Relaxed structures from a DFT study of the etch step (*N)2(*NH)SiF + HF(g) + H2O(g) → (*N)2SiF2···*NH2 + H2O(g) (HF adding across the Si-N back bond (to *NH), with H2O as the proton's relay; biaxially strained by -2%) on β-Si3N4(0001) with 6.0 NH2 and 6.0 NH per nm²

They can include metastable forms, forms that only their symmetry keeps from distorting, and reference structures, such as a clean host or a free molecule. Many lattices were held, and may come from another functional. Learned potentials proposed many of the starting structures, and made any amorphous part.

A slab (2 F, 44 H, 68 N and 45 Si atoms), relaxed in r2SCAN+rVV10 with the first 60 atoms held:
159
Lattice="12.895 0 0 -6.4475 11.1674 0 0 0 25" pbc="T T F"
H 10.689 0.957 6
H 6.722 1.333 6
H 1.932 1.432 6
H 4.241 4.679 6
H 0.274 5.056 6
H 8.379 5.155 6
H -2.206 8.402 6
H 6.722 8.778 6
H 1.932 8.877 6
H 4.455 1.829 6.36
H -0.644 2.672 6.36
H 9.083 2.945 6.359
H -1.992 5.551 6.36
H 5.803 6.394 6.36
H 2.636 6.667 6.359
H 4.455 9.273 6.36
H -0.644 10.117 6.36
H -3.812 10.39 6.359
N 8.597 0 7.197
Si 10.277 0.208 7.197
Si 7.576 1.351 7.197
Si 1.489 2.163 7.197
N -0.199 2.344 7.197
N 4.517 2.378 7.197
N 8.577 2.723 7.197
N 2.149 3.722 7.197
Si 3.829 3.931 7.197
Si 1.129 5.074 7.197
Si 7.937 5.886 7.197
N -1.931 6.1 7.197
N 6.248 6.067 7.197
N 2.13 6.446 7.197
N -4.298 7.445 7.197
Si -2.618 7.653 7.197
Si 7.576 8.796 7.197
Si 1.489 9.608 7.197
N -0.199 9.789 7.197
N 4.517 9.822 7.197
N -4.318 10.168 7.197
N 4.298 0 8.649
N 10.765 1 8.649
N 1.931 1.345 8.649
N 6.647 1.378 8.649
Si 4.958 1.559 8.649
Si -1.129 2.372 8.649
Si 9.066 3.514 8.649
N -2.149 3.723 8.649
N 4.318 4.722 8.649
N 0.199 5.101 8.649
N 8.378 5.067 8.649
Si -1.489 5.282 8.649
Si 5.319 6.094 8.649
Si 2.618 7.237 8.649
N 4.298 7.445 8.649
N -2.13 8.444 8.649
N 1.931 8.79 8.649
N 6.647 8.823 8.649
Si 4.958 9.004 8.649
Si -1.129 9.816 8.649
Si -3.829 10.959 8.649
Si 10.297 0.199 10.112
Si 7.578 1.343 10.106
N -0.217 2.346 10.091
N 4.544 2.371 10.104
N 8.588 2.732 10.101
N 2.149 3.708 10.13
Si 3.837 3.933 10.112
Si 1.127 5.069 10.111
Si 7.928 5.881 10.111
N -1.9 6.095 10.105
N 6.226 6.061 10.103
N 2.125 6.463 10.103
N -4.296 7.447 10.132
Si -2.603 7.661 10.119
Si 7.574 8.815 10.117
Si 1.475 9.588 10.118
N -0.226 9.788 10.11
N 4.542 9.805 10.108
N -4.313 10.201 10.119
N 2.162 11.153 10.13
Si 1.49 2.132 10.159
Si -1.159 2.377 11.505
N 10.781 0.968 11.593
N 6.69 1.341 11.569
Si 4.998 1.589 11.572
Si 9.041 3.524 11.559
N -2.16 3.74 11.643
N 4.275 4.733 11.565
N 0.23 5.062 11.589
N 8.354 5.081 11.577
Si -1.465 5.305 11.573
Si 5.312 6.081 11.568
Si 2.596 7.229 11.578
N -2.141 8.433 11.587
N 1.896 8.789 11.586
N 6.664 8.8 11.578
Si 4.974 9.002 11.573
Si -1.143 9.823 11.582
Si -3.863 10.987 11.611
N 4.29 0.03 11.682
N 1.858 1.362 11.658
N 4.288 7.445 11.668
N -0.209 2.396 12.971
N 4.715 2.524 12.964
N 8.572 2.678 12.959
N 6.265 6.047 12.98
N -1.94 6.136 12.977
N 2.112 6.402 12.989
N -0.185 9.782 12.992
N 4.509 9.83 12.989
N -4.387 10.127 12.987
Si 10.261 0.199 13.066
Si 7.544 1.333 13.067
Si 3.861 3.978 13.065
Si 1.139 5.021 13.068
Si 7.946 5.857 13.062
Si -2.617 7.698 13.078
Si 7.53 8.762 13.074
Si 1.493 9.57 13.071
N 8.594 7.426 13.247
N 2.137 11.152 13.216
Si 1.598 2.047 13.325
N 2.177 3.67 13.261
H -0.397 3.276 13.491
H -0.738 1.755 13.606
H 4.439 1.88 13.696
H -2.298 5.485 13.671
H 2.874 6.388 13.669
H 5.908 6.715 13.664
H 4.092 9.176 13.653
H -0.569 10.411 13.695
H 9.08 3.005 13.769
H -3.776 10.293 13.778
F 2.848 1.174 13.989
N 0.108 4.89 14.449
N 10.88 0.95 14.495
N 6.636 1.275 14.533
N 4.221 4.887 14.497
N 8.469 5.016 14.501
N -2.191 8.546 14.514
N 6.543 8.632 14.494
N 2.075 8.776 14.489
H 5.184 5.072 14.73
H -0.512 5.647 14.692
H 1.75 7.846 14.707
H -1.221 8.698 14.744
H 5.906 9.386 14.699
H 6.056 2.047 14.821
H 7.895 4.232 14.787
F 0.936 1.847 14.883
H 11.608 0.511 15.041
H 10.362 1.616 15.046
H 7.117 0.846 15.312
H 0.528 4.442 15.253
H 3.692 4.573 15.302
H 8.566 5.658 15.279
H -2.75 8.334 15.328
H 7.077 8.378 15.316
H 2.126 9.365 15.309

A slab (2 F, 46 H, 68 N, 1 O and 45 Si atoms), relaxed in r2SCAN+rVV10 with the first 60 atoms held:
162
Lattice="12.895 0 0 -6.4475 11.1674 0 0 0 25" pbc="T T F"
H 10.689 0.957 6
H 6.722 1.333 6
H 1.932 1.432 6
H 4.241 4.679 6
H 0.274 5.056 6
H 8.379 5.155 6
H -2.206 8.402 6
H 6.722 8.778 6
H 1.932 8.877 6
H 4.455 1.829 6.36
H -0.644 2.672 6.36
H 9.083 2.945 6.359
H -1.992 5.551 6.36
H 5.803 6.394 6.36
H 2.636 6.667 6.359
H 4.455 9.273 6.36
H -0.644 10.117 6.36
H -3.812 10.39 6.359
N 8.597 0 7.197
Si 10.277 0.208 7.197
Si 7.576 1.351 7.197
Si 1.489 2.163 7.197
N -0.199 2.344 7.197
N 4.517 2.378 7.197
N 8.577 2.723 7.197
N 2.149 3.722 7.197
Si 3.829 3.931 7.197
Si 1.129 5.074 7.197
Si 7.937 5.886 7.197
N -1.931 6.1 7.197
N 6.248 6.067 7.197
N 2.13 6.446 7.197
N -4.298 7.445 7.197
Si -2.618 7.653 7.197
Si 7.576 8.796 7.197
Si 1.489 9.608 7.197
N -0.199 9.789 7.197
N 4.517 9.822 7.197
N -4.318 10.168 7.197
N 4.298 0 8.649
N 10.765 1 8.649
N 1.931 1.345 8.649
N 6.647 1.378 8.649
Si 4.958 1.559 8.649
Si -1.129 2.372 8.649
Si 9.066 3.514 8.649
N -2.149 3.723 8.649
N 4.318 4.722 8.649
N 0.199 5.101 8.649
N 8.378 5.067 8.649
Si -1.489 5.282 8.649
Si 5.319 6.094 8.649
Si 2.618 7.237 8.649
N 4.298 7.445 8.649
N -2.13 8.444 8.649
N 1.931 8.79 8.649
N 6.647 8.823 8.649
Si 4.958 9.004 8.649
Si -1.129 9.816 8.649
Si -3.829 10.959 8.649
N 8.594 0.001 10.143
Si 10.286 0.203 10.098
Si 7.566 1.367 10.121
Si 1.488 2.158 10.103
N -0.216 2.336 10.102
N 4.532 2.359 10.109
N 8.588 2.741 10.107
N 2.149 3.726 10.126
Si 3.843 3.93 10.116
Si 1.121 5.089 10.122
Si 7.929 5.871 10.123
N -1.911 6.088 10.105
N 6.224 6.056 10.105
N 2.132 6.473 10.105
N 8.597 7.442 10.129
Si -2.606 7.653 10.118
Si 7.571 8.804 10.116
Si 1.475 9.596 10.119
N -0.227 9.787 10.112
N 4.53 9.806 10.105
N -4.314 10.19 10.108
N 10.776 0.974 11.566
N 1.908 1.366 11.572
N 6.669 1.392 11.597
Si 4.965 1.566 11.583
Si -1.121 2.366 11.565
Si 9.061 3.529 11.572
N -2.137 3.726 11.639
N 4.307 4.692 11.587
N 0.229 5.116 11.597
N 8.353 5.079 11.592
Si -1.469 5.297 11.575
Si 5.318 6.071 11.577
Si 2.604 7.248 11.574
N -2.133 8.412 11.592
N 1.907 8.81 11.591
N 6.668 8.827 11.58
Si 4.978 9.003 11.57
Si -1.138 9.797 11.587
Si -3.858 10.96 11.588
N 4.287 -0.001 11.679
N 4.298 7.444 11.658
Si 10.243 0.204 12.985
Si 1.501 2.179 13.021
N -0.186 2.335 13.005
N 4.474 2.402 12.986
N 8.63 2.659 12.965
N 6.258 6.048 12.986
N -1.971 6.112 12.978
N 2.125 6.445 12.986
N -0.18 9.797 12.996
N 4.5 9.841 12.985
N -4.384 10.16 12.99
Si 7.549 1.363 13.089
Si 3.823 3.971 13.084
Si 1.104 5.103 13.107
Si 7.94 5.861 13.099
Si -2.624 7.677 13.084
Si 7.536 8.778 13.08
Si 1.495 9.574 13.087
N 2.13 3.733 13.217
N 8.59 7.441 13.212
N 2.141 11.166 13.261
H 4.208 1.759 13.724
H -0.606 2.961 13.691
H -2.087 5.461 13.748
H 2.876 6.431 13.676
H 5.893 6.704 13.675
H 4.084 9.192 13.654
H -0.551 10.437 13.697
H 9.168 2.968 13.772
H -3.74 10.278 13.766
F 1.964 1.353 14.319
N 10.887 0.966 14.522
N 6.595 1.335 14.526
N 4.216 4.846 14.51
N -2.197 8.537 14.514
N 6.557 8.638 14.493
N 2.071 8.789 14.515
H 11.885 0.769 14.598
N 8.225 5.076 14.6
N 0.285 5.239 14.605
H 10.799 2.039 14.652
H 5.967 2.117 14.657
H 7.706 4.213 14.717
H -0.309 6.055 14.682
H 1.765 7.847 14.715
H -1.227 8.71 14.73
H 5.17 5.052 14.762
H 5.934 9.377 14.773
H 9.17 4.892 14.921
F 10.695 3.456 14.994
H -0.21 4.46 15.025
H 10.388 0.573 15.324
H 7.2 1.254 15.341
H 3.633 4.634 15.309
H 7.031 8.219 15.283
H -2.72 8.256 15.333
H 1.997 9.376 15.338
H 9.66 2.737 16.096
O 9.08 2.052 16.511
H 8.895 2.372 17.397

A slab (2 F, 46 H, 68 N, 1 O and 45 Si atoms), relaxed in r2SCAN+rVV10 with the first 60 atoms held:
162
Lattice="12.895 0 0 -6.4475 11.1674 0 0 0 25" pbc="T T F"
H 10.689 0.957 6
H 6.722 1.333 6
H 1.932 1.432 6
H 4.241 4.679 6
H 0.274 5.056 6
H 8.379 5.155 6
H -2.206 8.402 6
H 6.722 8.778 6
H 1.932 8.877 6
H 4.455 1.829 6.36
H -0.644 2.672 6.36
H 9.083 2.945 6.359
H -1.992 5.551 6.36
H 5.803 6.394 6.36
H 2.636 6.667 6.359
H 4.455 9.273 6.36
H -0.644 10.117 6.36
H -3.812 10.39 6.359
N 8.597 0 7.197
Si 10.277 0.208 7.197
Si 7.576 1.351 7.197
Si 1.489 2.163 7.197
N -0.199 2.344 7.197
N 4.517 2.378 7.197
N 8.577 2.723 7.197
N 2.149 3.722 7.197
Si 3.829 3.931 7.197
Si 1.129 5.074 7.197
Si 7.937 5.886 7.197
N -1.931 6.1 7.197
N 6.248 6.067 7.197
N 2.13 6.446 7.197
N -4.298 7.445 7.197
Si -2.618 7.653 7.197
Si 7.576 8.796 7.197
Si 1.489 9.608 7.197
N -0.199 9.789 7.197
N 4.517 9.822 7.197
N -4.318 10.168 7.197
N 4.298 0 8.649
N 10.765 1 8.649
N 1.931 1.345 8.649
N 6.647 1.378 8.649
Si 4.958 1.559 8.649
Si -1.129 2.372 8.649
Si 9.066 3.514 8.649
N -2.149 3.723 8.649
N 4.318 4.722 8.649
N 0.199 5.101 8.649
N 8.378 5.067 8.649
Si -1.489 5.282 8.649
Si 5.319 6.094 8.649
Si 2.618 7.237 8.649
N 4.298 7.445 8.649
N -2.13 8.444 8.649
N 1.931 8.79 8.649
N 6.647 8.823 8.649
Si 4.958 9.004 8.649
Si -1.129 9.816 8.649
Si -3.829 10.959 8.649
N 8.596 0.001 10.142
Si 10.288 0.204 10.102
Si 7.568 1.366 10.121
Si 1.486 2.157 10.103
N -0.218 2.338 10.106
N 4.532 2.359 10.108
N 8.588 2.743 10.109
N 2.149 3.726 10.129
Si 3.843 3.929 10.115
Si 1.122 5.089 10.117
Si 7.931 5.871 10.124
N -1.913 6.086 10.105
N 6.226 6.057 10.103
N 2.131 6.472 10.105
N -4.298 7.443 10.129
Si -2.606 7.653 10.118
Si 7.571 8.803 10.115
Si 1.476 9.597 10.118
N -0.226 9.786 10.11
N 4.531 9.807 10.104
N -4.315 10.19 10.107
N 10.778 0.974 11.572
N 1.913 1.365 11.569
N 6.669 1.385 11.593
Si 4.968 1.561 11.579
Si -1.12 2.365 11.576
Si 9.055 3.527 11.581
N 4.31 4.693 11.585
N 0.225 5.115 11.588
N 8.355 5.083 11.595
Si -1.475 5.296 11.576
Si 5.315 6.076 11.571
Si 2.599 7.248 11.576
N -2.129 8.411 11.591
N 1.902 8.808 11.591
N 6.667 8.826 11.579
Si 4.976 9.003 11.569
Si -1.134 9.797 11.587
Si -3.856 10.958 11.585
N -2.139 3.726 11.656
N 4.292 7.444 11.653
N -2.159 11.163 11.676
Si 10.248 0.204 12.997
Si 1.508 2.175 13.018
N -0.18 2.336 13.013
N 4.479 2.397 12.982
N 8.612 2.666 12.971
N -1.949 6.12 12.987
N 6.253 6.068 12.977
N 2.119 6.436 12.989
N -0.179 9.796 12.997
N 4.498 9.836 12.981
N -4.382 10.159 12.987
Si 7.547 1.36 13.089
Si 3.835 3.967 13.079
Si 1.099 5.088 13.081
Si 7.931 5.866 13.1
Si -2.62 7.681 13.086
Si 7.538 8.778 13.078
Si 1.497 9.578 13.086
N 2.142 3.732 13.228
N 8.594 7.44 13.213
N 2.143 11.166 13.253
H 4.229 1.754 13.725
H -0.522 3.043 13.671
H -2.142 5.457 13.731
H 2.875 6.414 13.673
H 5.89 6.729 13.663
H 4.088 9.188 13.656
H -0.548 10.441 13.695
H 9.14 2.955 13.798
H -3.735 10.275 13.761
F 1.978 1.352 14.318
H 11.913 0.886 14.526
N 10.894 0.951 14.526
N 6.596 1.316 14.527
N 4.243 4.843 14.505
N 0.145 4.997 14.505
N -2.201 8.548 14.513
N 6.559 8.645 14.492
N 2.074 8.793 14.514
N 8.177 5.081 14.604
H 5.983 2.104 14.687
H 7.651 4.216 14.679
H 5.207 5.059 14.712
H 1.749 7.858 14.715
H -1.231 8.715 14.736
H 10.654 2.008 14.765
H -0.473 5.739 14.788
H 5.949 9.397 14.767
H 9.1 4.866 14.966
F 10.264 3.243 15.245
H 10.501 0.439 15.32
H 7.193 1.179 15.342
H 0.564 4.528 15.295
H 3.736 4.546 15.329
H 7.032 8.229 15.284
H -2.735 8.28 15.329
H 2.011 9.388 15.332
H 9.377 2.289 16.246
O 8.933 1.493 16.64
H 8.827 1.693 17.573

A slab (2 F, 46 H, 68 N, 1 O and 45 Si atoms), relaxed in r2SCAN+rVV10 with the first 60 atoms held:
162
Lattice="12.895 0 0 -6.4475 11.1674 0 0 0 25" pbc="T T F"
H 10.689 0.957 6
H 6.722 1.333 6
H 1.932 1.432 6
H 4.241 4.679 6
H 0.274 5.056 6
H 8.379 5.155 6
H -2.206 8.402 6
H 6.722 8.778 6
H 1.932 8.877 6
H 4.455 1.829 6.36
H -0.644 2.672 6.36
H 9.083 2.945 6.359
H -1.992 5.551 6.36
H 5.803 6.394 6.36
H 2.636 6.667 6.359
H 4.455 9.273 6.36
H -0.644 10.117 6.36
H -3.812 10.39 6.359
N 8.597 0 7.197
Si 10.277 0.208 7.197
Si 7.576 1.351 7.197
Si 1.489 2.163 7.197
N -0.199 2.344 7.197
N 4.517 2.378 7.197
N 8.577 2.723 7.197
N 2.149 3.722 7.197
Si 3.829 3.931 7.197
Si 1.129 5.074 7.197
Si 7.937 5.886 7.197
N -1.931 6.1 7.197
N 6.248 6.067 7.197
N 2.13 6.446 7.197
N -4.298 7.445 7.197
Si -2.618 7.653 7.197
Si 7.576 8.796 7.197
Si 1.489 9.608 7.197
N -0.199 9.789 7.197
N 4.517 9.822 7.197
N -4.318 10.168 7.197
N 4.298 0 8.649
N 10.765 1 8.649
N 1.931 1.345 8.649
N 6.647 1.378 8.649
Si 4.958 1.559 8.649
Si -1.129 2.372 8.649
Si 9.066 3.514 8.649
N -2.149 3.723 8.649
N 4.318 4.722 8.649
N 0.199 5.101 8.649
N 8.378 5.067 8.649
Si -1.489 5.282 8.649
Si 5.319 6.094 8.649
Si 2.618 7.237 8.649
N 4.298 7.445 8.649
N -2.13 8.444 8.649
N 1.931 8.79 8.649
N 6.647 8.823 8.649
Si 4.958 9.004 8.649
Si -1.129 9.816 8.649
Si -3.829 10.959 8.649
N 8.598 0.002 10.144
Si 10.295 0.204 10.119
Si 7.574 1.365 10.102
Si 1.485 2.158 10.105
N -0.22 2.335 10.108
N 4.531 2.366 10.103
N 8.589 2.743 10.107
N 2.151 3.728 10.132
Si 3.845 3.934 10.118
Si 1.123 5.091 10.116
Si 7.929 5.875 10.115
N -1.914 6.083 10.104
N 6.225 6.057 10.107
N 2.137 6.472 10.108
N -4.298 7.443 10.128
Si -2.604 7.654 10.122
Si 7.568 8.803 10.118
Si 1.482 9.595 10.12
N -0.219 9.788 10.105
N 4.532 9.803 10.109
N -4.318 10.188 10.107
N 4.292 0 11.632
N 10.769 0.967 11.594
N 1.925 1.368 11.568
N 6.661 1.408 11.569
Si 4.953 1.563 11.568
Si -1.124 2.35 11.582
Si 9.06 3.53 11.574
N 4.331 4.681 11.596
N 0.226 5.11 11.585
N 8.355 5.078 11.583
Si -1.473 5.294 11.577
Si 5.328 6.072 11.587
Si 2.605 7.247 11.583
N -2.132 8.419 11.589
N 1.909 8.809 11.594
N 6.672 8.83 11.587
Si 4.976 9.008 11.583
Si -1.133 9.8 11.573
Si -3.845 10.96 11.575
N -2.141 3.719 11.668
N 4.301 7.438 11.67
Si 7.593 1.33 12.992
Si 1.508 2.169 13.019
N -0.169 2.336 13
N 4.488 2.372 12.999
N 8.578 2.7 12.988
N -1.937 6.12 12.98
N 6.284 6.06 12.997
N 2.124 6.419 12.989
N 4.496 9.832 12.993
N -0.169 9.857 12.966
N -4.34 10.161 12.988
Si 10.299 0.226 13.086
Si 3.843 3.948 13.084
Si 1.097 5.072 13.076
Si 7.973 5.877 13.072
Si -2.602 7.678 13.1
Si 7.553 8.801 13.082
Si 1.494 9.581 13.091
N 2.151 3.724 13.233
N -4.297 7.458 13.203
N 2.152 11.166 13.254
H 9.356 2.643 13.648
H 4.171 1.715 13.712
H -0.511 3.032 13.666
H -2.325 5.476 13.668
H 2.88 6.397 13.673
H 5.941 6.751 13.666
H 4.115 9.192 13.69
H -0.703 10.184 13.773
H -3.875 10.504 13.822
F 1.977 1.346 14.316
N 10.697 1.124 14.509
N 6.618 1.51 14.521
N 4.266 4.821 14.508
N 0.121 4.963 14.494
N 8.564 5.094 14.489
N 6.581 8.699 14.506
N 2.015 8.784 14.525
H 6.234 2.453 14.571
H 1.715 7.825 14.641
N -2.062 8.303 14.6
H 5.758 0.833 14.691
H 11.674 1.303 14.698
H 8.299 4.158 14.742
H 5.223 5.087 14.679
H -0.536 5.697 14.715
H -1.053 8.269 14.706
H 5.969 9.473 14.72
H -2.346 9.231 14.899
F -1.711 11.138 15.055
H 10.229 0.763 15.332
H 7.228 1.331 15.322
H 3.785 4.525 15.347
H 0.621 4.644 15.314
H 8.712 5.697 15.287
H 7.124 8.432 15.318
H 1.768 9.33 15.348
H -0.542 10.698 16.146
O 0.347 10.612 16.576
H 0.17 10.355 17.485

A slab (2 F, 46 H, 68 N, 1 O and 45 Si atoms), relaxed in r2SCAN+rVV10 with the first 60 atoms held:
162
Lattice="12.895 0 0 -6.4475 11.1674 0 0 0 25" pbc="T T F"
H 10.689 0.957 6
H 6.722 1.333 6
H 1.932 1.432 6
H 4.241 4.679 6
H 0.274 5.056 6
H 8.379 5.155 6
H -2.206 8.402 6
H 6.722 8.778 6
H 1.932 8.877 6
H 4.455 1.829 6.36
H -0.644 2.672 6.36
H 9.083 2.945 6.359
H -1.992 5.551 6.36
H 5.803 6.394 6.36
H 2.636 6.667 6.359
H 4.455 9.273 6.36
H -0.644 10.117 6.36
H -3.812 10.39 6.359
N 8.597 0 7.197
Si 10.277 0.208 7.197
Si 7.576 1.351 7.197
Si 1.489 2.163 7.197
N -0.199 2.344 7.197
N 4.517 2.378 7.197
N 8.577 2.723 7.197
N 2.149 3.722 7.197
Si 3.829 3.931 7.197
Si 1.129 5.074 7.197
Si 7.937 5.886 7.197
N -1.931 6.1 7.197
N 6.248 6.067 7.197
N 2.13 6.446 7.197
N -4.298 7.445 7.197
Si -2.618 7.653 7.197
Si 7.576 8.796 7.197
Si 1.489 9.608 7.197
N -0.199 9.789 7.197
N 4.517 9.822 7.197
N -4.318 10.168 7.197
N 4.298 0 8.649
N 10.765 1 8.649
N 1.931 1.345 8.649
N 6.647 1.378 8.649
Si 4.958 1.559 8.649
Si -1.129 2.372 8.649
Si 9.066 3.514 8.649
N -2.149 3.723 8.649
N 4.318 4.722 8.649
N 0.199 5.101 8.649
N 8.378 5.067 8.649
Si -1.489 5.282 8.649
Si 5.319 6.094 8.649
Si 2.618 7.237 8.649
N 4.298 7.445 8.649
N -2.13 8.444 8.649
N 1.931 8.79 8.649
N 6.647 8.823 8.649
Si 4.958 9.004 8.649
Si -1.129 9.816 8.649
Si -3.829 10.959 8.649
N 8.6 0 10.138
Si 10.29 0.205 10.105
Si 7.569 1.363 10.118
Si 1.485 2.158 10.103
N -0.221 2.341 10.109
N 4.527 2.361 10.104
N 8.591 2.742 10.112
N 2.147 3.727 10.13
Si 3.842 3.932 10.116
Si 1.121 5.09 10.116
Si 7.931 5.871 10.122
N -1.914 6.085 10.104
N 6.226 6.054 10.106
N 2.134 6.47 10.107
N 8.596 7.443 10.13
Si -2.607 7.653 10.116
Si 7.569 8.803 10.115
Si 1.479 9.596 10.119
N -0.223 9.785 10.107
N 4.533 9.806 10.106
N -4.319 10.19 10.105
N 10.778 0.977 11.579
N 1.914 1.365 11.567
N 6.66 1.374 11.578
Si 4.964 1.562 11.573
Si -1.119 2.368 11.582
Si 9.052 3.523 11.588
N 4.308 4.696 11.586
N 0.221 5.113 11.585
N 8.366 5.085 11.591
Si -1.479 5.304 11.581
Si 5.325 6.07 11.581
Si 2.601 7.244 11.581
N -2.139 8.424 11.58
N 1.907 8.803 11.589
N 6.665 8.822 11.579
Si 4.973 8.999 11.571
Si -1.133 9.8 11.579
Si -3.854 10.958 11.581
N -2.143 3.727 11.682
N 4.297 7.436 11.667
N -2.159 11.165 11.669
Si 10.235 0.196 12.998
Si 1.522 2.173 13.019
N -0.171 2.343 13.021
N 4.483 2.401 12.974
N 8.55 2.686 12.975
N 6.276 6.044 12.988
N -1.938 6.143 12.985
N 2.109 6.44 12.999
N -0.183 9.777 12.99
N 4.492 9.832 12.981
N -4.383 10.163 12.983
Si 7.521 1.346 13.08
Si 3.838 3.965 13.079
Si 1.094 5.087 13.076
Si 7.961 5.856 13.094
Si -2.619 7.7 13.077
Si 7.535 8.784 13.076
Si 1.495 9.572 13.085
N 2.143 3.737 13.227
N 8.591 7.448 13.23
N 2.13 11.165 13.219
H -0.464 3.111 13.637
H 4.068 9.184 13.648
H 4.316 1.766 13.745
H -2.34 5.496 13.663
H 2.86 6.426 13.688
H 5.909 6.694 13.683
H -0.556 10.424 13.686
H 9.065 2.889 13.829
H -3.737 10.285 13.757
F 1.989 1.352 14.318
H 11.834 1.234 14.384
N 10.86 0.942 14.531
N 6.547 1.245 14.499
N 4.25 4.834 14.51
N 0.107 4.958 14.486
N 8.527 5.121 14.533
N -2.205 8.574 14.505
N 6.551 8.668 14.492
N 2.085 8.829 14.523
H 5.225 4.998 14.716
H -0.543 5.698 14.704
H -1.236 8.729 14.739
H 5.928 9.429 14.711
H 6.064 2.088 14.778
H 1.761 7.909 14.779
H 8.407 4.188 14.902
H 10.262 1.765 14.977
H 10.802 0.221 15.253
H 7.089 0.888 15.283
H 3.745 4.521 15.329
H 0.595 4.627 15.307
H 8.805 5.761 15.262
H -2.754 8.334 15.319
H 7.065 8.371 15.311
H 2.093 9.47 15.313
F 9.364 2.559 15.673
H 8.937 1.189 16.335
O 8.767 0.232 16.572
H 8.665 0.223 17.528
